r2SCAN+U run on Tm3Ni2TaO9 (space group P2_1/c, #14) (remark: 4f moments left out) finished: maximum local magnetic moment = 1.69 Bohr magnetons, J_s = 0.00 T, FM stabilisation energy against the most favourable competing order = -34 meV per magnetic atom
HSE06 run on Cu3Sn2Si3P6 (space group I-43m, #217) finished: calculated E_g = 0.56 eV
HSE06 run on Sc4In2O9 (space group P-3c1) finished: calculated E_g = 5.00 eV
HSE06 run on BaCuAsSe3 (space group P-3) finished: calculated E_g = 2.19 eV
PBEsol run on Si3BC3N (space group R3m, #160) finished: shear modulus = 170 GPa, elastic modulus = 390 GPa
r2SCAN+rVV10 run on Cu2Al2Te3Se (space group Fmm2, #42) finished: calculated smallest direct band-gap energy E_g,dir = 1.05 eV
phonons at Γ and the response to a field (r2SCAN+rVV10) run on Sn2TeSe (space group Pmc2_1, #26), temperature: 900, bands: hse06, carriers: electrons, doping: 19 finished: low-frequency dielectric constant used as input to AMSET = 38.0, effective polar-optical-phonon (POP) energy = 16 meV
r2SCAN run on Li3Ti4O8 (space group R-3m, #166) finished: density = 3.88 g cm⁻³, energy relative to the most stable decomposition products = 50 meV per atom, cohesive energy (E_coh) = 6.01 eV/atom, N(E_F) = 0.08 per eV per atom
r2SCAN run on LuCuO2 (space group P6_3/mmc, #194) finished: shear modulus = 40 GPa, elastic modulus = 108 GPa
r2SCAN run on Ta3Be2GaC (space group P3m1) finished: B_0 = 179 GPa
AMSET without the carriers' screening of phonons (r2SCAN's bands fitted to HSE06's, with spin-orbit coupling) run on Lu2GeI2 (space group R-3m), temperature: 900, bands: hse06, carriers: electrons, doping: 19 finished: μ_n at 900 K from AMSET = 20 cm²/(V s), μ_e (AMSET, 900 K, second-best axis) = 30 cm²/(V s), POP share of the total electron scattering rate at 900 K (pure crystal) = 95 %, polar optical phonon scattering rate of electrons in the pure crystal at 900 K = 211.8 per ps, AMSET carrier mobility at an n-type doping level of 10¹⁹ cm⁻³ and T = 900 K = 19 cm²/(V s), n-type electrical conductivity from AMSET at a carrier density of 10¹⁹ cm⁻³ and T = 900 K = 49 S/cm
Boltzmann equation in PET-MAD, on a structure that the potential relaxed and DFT didn't run on Be2AuAlO4 (space group P-3m1, #164), temperature: 300 finished: average lattice thermal conductivity at room temperature from the Boltzmann transport equation with a machine-learned potential = 54.12 W/m·K, largest principal value of the lattice thermal conductivity tensor at room temperature (machine learning interatomic potential, phonon BTE) = 71.28 W/m·K, min. principal κ_L (300 K, BTE, MLIP) = 19.80 W/m·K, κ_L,max/κ_L,min at room temperature (MLIP, BTE) = 3.60, Tr(κ_L)/3 of the isotope-pure crystal at room temperature from the phonon Boltzmann equation with an ML interatomic potential = 54.28 W/m·K, phonon ⟨Γ/ω⟩ at room temperature (MLIP, BTE) = 0.60 %
r2SCAN run on Hf3C2O (space group P-3m1) finished: density = 12.87 g cm⁻³, energy relative to the most stable decomposition products = 70 meV per atom, cohesive energy (E_coh) = 7.84 eV/atom, N(E_F) = 0.22 per eV per atom
r2SCAN run on Hf2ON2 (space group P1, #1) (remark: without LO-TO splitting) finished: ω_max(Γ) = 798 cm^-1
r2SCAN run on Pd3Si2 (space group P2_1/m, #11), (001) face finished: work function = 4.89 eV
r2SCAN run on PaZr5N6 (space group C2/m) finished: r2SCAN logarithmically averaged phonon energy ħω_log = 28.3 meV, defect-free London length λ_L = 49 nm, ξ_0 (clean limit, r2SCAN) = 70 nm, relative width of the superconducting gap distribution on the Fermi surface (r2SCAN functional) = 51 %, λ⟨ω²⟩ (r2SCAN) = 887 meV²